Simulation summary

Fe4Rh3 [C2/m]
functional: DFT (r2SCAN)
cell volume per atom: 13.2 Å3/atom

YInSe3 [R3m]
functional: r²SCAN+rVV10
cell volume per atom: 28.7 Å3/atom